Simulation summary

crystalline W(C₆H₆)(CO)₃, molecular crystal, space group P21/m, 2 formula units per primitive cell by rev-vdW-DF2 (remark: this method missed its lab check on differences between like compounds; probably too high, as the crystal has no thermal expansion or disorder; a very soft mode may overstate the entropy and pressure) => sublimation entropy ΔS_sub at 298 K and 1 bar 199 J/(mol K)
single Mo adatom on W(110) with Co in a quarter of its top layer by transition-state theory on r2SCAN+rVV10 with PBEsol's prefactor (remark: not checked against measurements; the added element's arrangement is assumed) => single-path hopping rate in the most favorable direction at 25 °C 9.3e-06 s⁻¹, single-path hopping rate in the most favorable direction at 100 °C 0.031 s⁻¹, single-path hopping rate in the most favorable direction at 250 °C 320 s⁻¹, single-path hopping rate in the most favorable direction at 400 °C 54000 s⁻¹
the aqueous cleavage of the Si-N bond of Si(NH2)3-N(CH3)SiH3 (a cluster model of SiCN) by HF2⁻, 3 further explicit waters, etchant at 1 mol/L, associative path by PBE0-D3(BJ)/SMD//B3LYP-D4 (remark: this method missed its lab check; in ωB97M-V/SMD it lies below a neighboring minimum, so is no barrier from that side) => relative free energy of the second transition structure (H transfer) at 25 °C, with the sum of the isolated reactants set to zero 37.5 kJ mol⁻¹, free energy of the H-transfer transition state TS3 relative to the isolated reactants at 25 °C 39.9 kJ mol⁻¹
gas-phase reaction ZrCl4 + NH3 → ZrCl3(NH2) + HCl by r2SCAN-D4//PBE0-D3(BJ) (remark: not checked against measurements) => heat of reaction at 298 K (ΔH, negative if exothermic) 81.1 kJ mol⁻¹
otherwise H-covered Si(001)-2×1, band of the Si-Si stretch of SiH2 bonded to two Si (mixed with the Si-Si stretch of SiH3 bonded to Si; motion of the slab's own bonds; one mode per cell) at the reacting site after the step Si2H6(g) → Si2H5* + H* (at the two atoms of one dimer (bare Si and bare Si)), 2.4 nm² cell by rev-vdW-DF2 (remark: not checked against measurements; the product may have lower forms) => infrared band strength per cell for out-of-plane polarisation 0.2 km/mol
gaseous GeMe3(iPr), name: isopropyltrimethylgermane by PBE0-D3(BJ)//ωB97X-D3(BJ) (remark: not checked against measurements) => vertical ionization energy 9.02 eV, adiabatic IE 8.02 eV
model of the native oxide film on cobalt, wurtzite CoO(0001) with bridging OH at a surface density of 5.7 nm⁻², reaction C6H6N* + H2O → aniline + OH* at a full inhibitor layer of aniline (bound by aniline + OH* → C6H6N* + H2O; 3.6 per nm²), 1.40 nm² cell by HSE06-D3(BJ)//r2SCAN+rVV10 (remark: r2SCAN+rVV10 missed its lab check on layers' densities and losses; includes a rearrangement of the surface) => activation energy from the adsorbed state 0.37 eV
H_i in a melt-quenched a-InGaZnO₄ model, dT/dt = -3 K/ps during the quench, 168-atom sample no. 5, Fermi level at the conduction band minimum, against ½H2 by HSE06 (remark: a learned potential made the glass; the activation energy is too high, to judge by measurements) => formation plus migration energy for long-range diffusion, from the lowest-energy site, charge state +1 0.32 eV